Compound	Symmetry	Case	Method	Remark	Result
amorphous oxide with a metal composition of In:Ga:Zn = 5:1:6	-	In atom (bonded to 5 O; 2.95 Å from the defect) at interstitial H (charge +1; as a hydroxyl; nearest metals Zn at 2.4 Å, Ga at 2.5 Å, In at 2.7 Å, In at 2.7 Å and In at 3.0 Å)	r²SCAN	not checked against measurements; a learned potential made the glass; includes a lasting rearrangement of the glass; without the cell's charged background, about 0.2 eV higher per unit of positive charge; with the core hole its sign may differ	initial-state In 1s core-level binding energy shift relative to the In average in the defect-free film -0.18 eV; ΔE_B(In 1s, initial state) with respect to the same site in the defect-free cell 0.13 eV
one O2 molecule on free-standing graphene with a divacancy whose 4 rim atoms are replaced by O	-	at the transition state for passing through	r2SCAN+rVV10	-	enlargement of the opening, measured as the mean in-plane movement of the guest's nearest neighbours away from it 0.17 angstrom; maximal single-atom displacement in the host sheet 0.79 angstrom; E_def(sheet) 1.77 eV; net spin magnetic moment μ_s 2 μ_B
Rh	Fm-3m	(111) cleavage with Ru replacing Rh atoms at the fracture plane, ruthenium sheet concentration 4.0/nm², equivalent to 1 in every 4 primitive planar cells, neutral supercell, split at an interlayer distance of 2.19 Å	PBEsol on rescaled r2SCAN geometries	not checked against measurements; may be of another magnetic state	W_sep(with Ru) − W_sep(pure) per Ru atom for rigid cleavage 0.31 eV; critical stress σ_c for rigid cleavage, estimated at the r²SCAN peak-stress opening 39.1 GPa; relative change in maximum cleavage stress with respect to the pristine crystal, estimated at the separation where the r²SCAN traction peaks 3.3 %
a shorted capacitor of polar (Pca21) Hf0.5Zr0.5O2 (001) between O-ended RuO2(100) electrodes	-	8 cation planes thick, ordered alloy, rutile RuO2 strained to fit the film, abrupt single-domain model, polarization counted from cubic fluorite, with 1/2 O removed and 1/2 N added for each outermost cation at its top interface, at the top electrode	TASK on r2SCAN+rVV10 geometries	the same calculation in r2SCAN+rVV10 missed its lab check; an electrode reconstructed; sensitive to spin; includes any change in the interface's bonding	switching-induced shift of the electron injection barrier (P away from minus toward the electrode) 1.10 eV
amorphous In-Ga-Zn oxide (In:Ga:Zn = 4:1:1)	-	Ga atom (bonded to 5 O; 3.85 Å from the defect) at interstitial H (charge +1; as a hydroxyl; nearest metals In at 2.5 Å, In at 2.6 Å, In at 2.6 Å, In at 2.7 Å and Ga at 2.8 Å)	HSE06 on r2SCAN geometries	such values missed their lab check; a learned potential made the glass; the sign means little, as η is near 1	C_Q (e²qQ/h) of ⁷¹Ga -12.1 MHz
amorphous oxide with a metal composition of In:Ga:Zn = 2:3:1	-	O atom (bonded to 1 In and 3 Ga; 3.00 Å from the defect) at an O vacancy with one H 5.5 Å away (charge +1; as H on metal; the missing O was bonded to 1 In and 2 Ga; the metals nearest to the vacant site are Ga at 1.8 Å, Ga at 2.1 Å, In at 2.3 Å, Ga at 2.8 Å and Ga at 3.3 Å)	r²SCAN	such values missed their lab check; a learned potential made the glass	¹⁷O NMR quadrupolar coupling parameter C_Q 2.66 MHz; EFG tensor asymmetry 0.67
breaking of the Hf-O bond by HCl(aq) in hafnium silicate modeled as the cluster Hf(OSiH₃)₂(OH)-OSiH₃	-	route starting with metal binding of the new group, in 1 M pre-associated etchant with 3 extra explicit solvent waters	B3LYP-D4/C-PCM	this method missed its lab check; the metal has fewer neighbors than in many solids, so may react far more easily than its film; the metal may hold too few waters; ωB97M-V's barriers on metals are below measured ones; forms with a further bridge, which can be much lower, were left out	Gibbs free energy rise ΔG (25 °C, between the two barrier-defining points of ωB97M-V) 81.1 kJ/mol
β-Si3N4(0001) with 6.0 NH2 and 6.0 NH per nm², after 6.0 exchanges per nm² of NH2 for Cl	-	one impact of a neutral 25 eV Ar atom, incident along the normal, on a line that passes 0.08 Å from H 0.7 Å above the top and 0.49 Å from N 0.1 Å below the top, slab at 0 K, depths below the host's highest atom, negative above it	r2SCAN molecular dynamics	one trajectory, not a mean	potential energy change at 35.9 fs 11.78 eV; potential energy change at 44.3 fs 10.49 eV; potential energy change at 87.8 fs 14.21 eV; potential energy change at 123.7 fs 12.33 eV; potential energy change at 169.5 fs 7.88 eV; potential energy change at 199.6 fs 8.87 eV
dimerized Si(100) slab (2×1 reconstruction, one terminal H per dimer atom)	-	band of the N-C stretch of CH2 bonded to C and N (mixed with the N-C stretch of CH3 bonded to N; the higher in wavenumber of 2 such; 3 modes per cell) at the reacting site after the step Si-H* + Hf(NEtMe)4 → Si-Hf(NEtMe)3* + HNEtMe, 1.2 nm² surface cell	rev-vdW-DF2	the product may have lower forms	intensity-weighted band centre (harmonic) 1154 cm⁻¹
SnCl₂(g) + CH₃C(O)OH(g) → Sn(CH₃C(O)O)Cl(g) + HCl(g)	-	-	ωB97X-D3(BJ)	-	length of the new tin–oxygen bond in the first reaction product 2.23 angstrom; Mayer bond order of the new Sn-O bond in the first product 0.95; q_Hirshfeld(Sn) in product 1 0.48 e; H-Cl bond length in the second product (bond formed by the reaction) 1.28 angstrom; Mayer bond order of the new H-Cl bond in the second product 0.99
a free-standing (011) film of 8 cation layers cut from polar orthorhombic (Pca21) ZrO2	-	polar axis c, bare	PBEsol on r2SCAN+rVV10 geometries	not checked against measurements	energy of the parent bulk crystal relative to the bulk monoclinic (P21/c) phase 52.3 meV per cation
amorphous Ga2O3	-	Ga atom (bonded to 4 O; 3.55 Å from the defect) at interstitial H (charge -1; as H on metal; nearest metals Ga at 1.6 Å, Ga at 2.0 Å, Ga at 3.1 Å, Ga at 3.6 Å and Ga at 3.6 Å)	HSE06 on r2SCAN geometries	such values missed their lab check; a learned potential made the glass; usually not the lowest form at this charge; the sign means little, as η is near 1	C_Q (e²qQ/h) of ⁷¹Ga -23.5 MHz
bixbyite In₂O₃	Ia-3	N–vacancy complex (N_{O}–V_{In}), In sublattice position coordinated by 6 O atoms, mean separation 2.19 Å, total spin magnetization 0 μB (charge state +2), 1 μB (charge state +1)	r²SCAN	it has rearranged away from the named sites; one charge is never the lowest (negative U); the host also self-traps holes; from an extrapolated curve; such barriers missed their lab check, and real ones can be far lower	ΔE_b for h⁺ capture (Marcus), initial charge state +1 0.01 eV
indium gallium oxide (amorphous, 1 In per 5 Ga)	-	O atom (bonded to 1 In and 2 Ga; 2.55 Å from the defect) at interstitial H (charge -1; as H on metal; nearest metals Ga at 1.6 Å, In at 2.1 Å, Ga at 3.0 Å, Ga at 3.0 Å and Ga at 3.3 Å)	LAK on r2SCAN geometries	such values missed their lab check; a learned potential made the glass; usually not the lowest form at this charge	¹⁷O NMR quadrupolar coupling parameter C_Q 4.70 MHz
clean (111) surface of copper	-	B atom (in B2H5; bonded to 3 H and B, and to 3 Cu of the surface) of the adsorbed product of the step B2H6 → H* + B2H5* (B2H6 dissociates at its B-H bond), at a coverage of 1.14/nm²	PBEsol ΔSCF on r2SCAN+rVV10 geometries	not checked against measurements; the product may have lower forms	B 1s binding energy shift with respect to B bound to 4 H and another B in gaseous B₂H₆ (adsorbate-free surface's work function added) -2.24 eV
CH₃C(CH₂)O* → CH₃C(CH)O* + H* on W(110)	-	-	harmonic transition-state theory on RPBE//rev-vdW-DF2	-	log10(k_1/s⁻¹), forward step, T = 200 °C 9.6; log10(k_1/s⁻¹), forward step, T = 300 °C 10.2; log10(k_1/s⁻¹), forward step, T = 400 °C 10.7; base-10 logarithm of the per-site reverse rate constant in s⁻¹ at 300 °C and unit coverages 4.3
low-cristobalite SiO₂ (101) facet terminated by single silanols at 4.9/nm²	-	C atom (in C12H14O3Y; bonded to 3 C and Y; C-C 1.41 to 1.49 Å, C-Y 2.71 Å) of the adsorbed product of the step O-Y(MeCp)2* + O3 → O-Y(MeCp)(MeCpO3)* (earlier: Y(MeCp)3 binds at O-H and loses MeCp as MeCpH), at a coverage of 0.61/nm²	HSE06 ΔSCF on r2SCAN+rVV10 geometries	not checked against measurements; the product may have lower forms	core-level C 1s binding-energy shift (relative to C bonded to 3 C and Y in gaseous Y(MeCp)3) 0.81 eV
Si-Ge oxidation reaction of Si(OH)₂F-GeH₃ (a molecular model of SiGe) with aqueous peroxyacetic acid	-	with 3 extra water molecules treated explicitly, 1 mol L⁻¹ etchant, oxidation via a multistep mechanism	PBE0-D3(BJ)/SMD//B3LYP-D4	this method missed its lab check; the change with temperature is unreliable; ωB97M-V's barriers for Ge and SiGe are far above those from measured etch rates	base-10 logarithm of the per-bond Eyring rate in s⁻¹ at 80 °C and an etchant concentration of 1 mol L⁻¹ 3.1
wurtzite AlN	P63mc	Hf on Al's site next to interstitial H, charge +1, spin 1/2, about Cs symmetry, nucleus: Al with 4 N at 1.88 to 1.90 Å, 3.91 Å from the atom with the most spin, mean of 2 alike	PBEsol on HSE06 geometries	this charge is never the stable one; the sign means little, as η is near 1	²⁷Al C_Q 1.97 MHz
an O vacancy near the interface of HfO2 on GaN(0001)	-	1.5 Å into the amorphous HfO2 from interface 2, the N face, (000-1), of GaN against HfO2, at a site bonded to 3 Hf	HISS	one site in one model; the defect moves or rebonds away from this site; the same calculation in HSE06 missed its lab check	ε(+1/0) − E_VBM, GaN 2.72 eV
amorphous InGaZnO₄ (a-InGaZnO₄)	-	O atom (bonded to 3 In and 1 Ga; 3.38 Å from the defect) at an O vacancy with one H 4.1 Å away (charge -1; as H on metal; the missing O was bonded to 2 Ga and 1 Zn; the metals nearest to the vacant site are In at 2.0 Å, In at 2.1 Å, In at 2.4 Å, Ga at 2.8 Å and Ga at 3.5 Å)	r²SCAN	not checked against measurements; a learned potential made the glass; it may ionize in a larger cell; metals trap two of the electrons, and in HSE06 such forms are almost never as stable as charge +1; without the cell's charged background, about 0.2 eV higher per unit of positive charge; with the core hole its sign may differ	initial-state O 1s core-level binding energy shift relative to the O average in the defect-free film -0.42 eV; ΔE_B(O 1s, initial state) with respect to the same site in the defect-free cell -0.35 eV
F added to a threefold-coordinated C atom (bonded to three Si) near the interface of SiO₂ with the polar surfaces of 4H-SiC (model 2)	-	0.9 Å inside 4H-SiC from interface 2, SiO₂/4H-SiC on the (000-1) C face	HSE06	one site in one model	net magnetic moment (spin only) in charge state 0 0.00 μ_B; shortest bond length of the F atom, to C, charge state 0 1.419 angstrom; IAO-based partial atomic charge on F at total charge 0 -0.31 e
bare Ta(110)	-	O atom (in C3H7O; bonded to C, and to 3 Ta of the surface) of reacted iPrOH (split into C3H7O (on Ta) and H (on Ta)), coverage 0.81 per nm²	r2SCAN ΔSCF on r2SCAN+rVV10 geometries	not checked against measurements; other products may be lower	core-level O 1s binding-energy shift (relative to O bonded to H and C in gaseous iPrOH, after adding the adsorbate-free surface's work function) -1.45 eV; initial-state part of the O 1s shift (relative to O bonded to H and C in gaseous iPrOH, after adding the adsorbate-free surface's work function) 2.65 eV; final-state (screening) part of the O 1s shift (relative to O bonded to H and C in gaseous iPrOH, after adding the adsorbate-free surface's work function) -4.10 eV
W substituting for Hf near the interface of amorphous HfO₂ on single-layer WSe₂	-	layer: amorphous HfO₂, distance from interface 1: 5.9 Å, bonded atoms: 7 O	HSE06+D3(BJ)	one site in one model	net magnetic moment (spin only) in charge state +2 0.00 μ_B; shortest bond length of the W atom, to O, charge state +2 1.863 angstrom; IAO-based partial atomic charge on W at total charge +2 2.06 e
an extra Ti atom in amorphous LaAlO3	-	charge 0, mean over cells' lowest sites	HSE06 on r2SCAN geometries	not checked against measurements; a learned potential made the glass; charge or spin leaves the guest in some cells	solution energy relative to a free Ti atom -2.34 eV
EtSH adsorbed on TiN(111), with a full layer of F in the places of the next N	-	molecularly adsorbed at 1.08 per nm²	r2SCAN+rVV10 in VASP	not checked against measurements; an idealized termination	E_ad (negative values indicate attraction to the surface) -0.31 eV
sphalerite-type CdTe	-	Os-on-Cd substitution, N↑ − N↓ equivalent to 0 μB at q = +2 and 1 μB at q = +1	HISS	from an extrapolated curve; such barriers missed their lab check, and real ones can be far lower	classical electron-capture energy barrier from the crossing of the configuration-coordinate curves, initial charge +2 1.11 eV
RuAl(110) with 4.0 F per square nanometre adsorbed on its terrace	-	etch step *RuF3 + *F → RuF4(g) (the Ru is an adatom, and takes F from the terrace), 1.00 nm² supercell	rev-vdW-DF2//r2SCAN+rVV10	not checked against measurements; its electronic state is in doubt; r2SCAN+rVV10's magnetism here may be an artefact	E_rxn to the adsorbed product state 1.05 eV
HfZrO₄	Pc	Ti–H complex (Ti_{Hf}–Hᵢ), polar orthorhombic phase, Hf and Zr in alternate (001) planes, charge -2, spin 1/2, about C1 symmetry, nucleus: Ti with 7 O at 2.05 to 2.51 Å, part of the defect and with the most spin	HSE06	transition-metal guests' couplings missed their lab check; the orbital term is left out, and may be large	dipolar hyperfine constant T for ⁴⁷Ti (A∥ = a_iso + 2T) 17.4 MHz
Cu(hfac)(cod)* → Cu(cyclo[CCH₂CH₂CHCHCH₂CH₂CH])(hfac)* + H* on Al-terminated θ-CuAl₂(001) at 3.8 CH₃ per nm² precoverage	-	1.83 nm² cell, cod: 1,5-cyclooctadiene, hfac: hexafluoroacetylacetonate	harmonic transition-state theory on r2SCAN+rVV10//rev-vdW-DF2	the same calculation in rev-vdW-DF2 missed its lab check on clean surfaces' barriers; the surface itself rearranges; a bond is so stretched that an adsorbate may be little more than its pieces; an adsorbed state may be short-lived; it may split as it lands; the search may have missed a lower arrangement of the layer; the barrier may be too low, as DFT didn't follow the whole path; may be too fast, as any rise to the separated fragments isn't counted	log10(k_1/s⁻¹), forward step, T = 200 °C 0.1; log10(k_1/s⁻¹), forward step, T = 300 °C 2.2; log10(k_1/s⁻¹), forward step, T = 400 °C 3.7
[Ce(C₂H₃O₂)₂(H₂O)₆]⁺(aq) + C₂H₃O₂⁻(aq) ⇌ [Ce(C₂H₃O₂)₃(H₂O)₄](aq) + 2 H₂O	-	ligand, in any protonation state: acetate	ωB97M-V/C-PCM//B3LYP-D4 with no outer waters	the same calculation in ωB97M-V/SMD missed its lab check	log₁₀ K_bind (25 °C) 9.3
monoclinic Hf₀.₅Zr₀.₅O₂, space group P21/c, doped with scandium (12.5% of cation sites) and containing 3.12% compensating oxygen vacancies	-	on a (001) polar-phase template at -2% epitaxial strain, in its own energetically favored orientation, one Hf₁₄Zr₁₄Sc₄O₆₂ quasirandom configuration	HSE06 on r2SCAN+rVV10 geometries	not checked against measurements; the polar phase is strongly distorted	highest occupied level relative to that of the polar Pca2_1 film, aligned at the anions -0.16 eV; CBO with respect to the polar Pca21 film, aligned at the anions -0.36 eV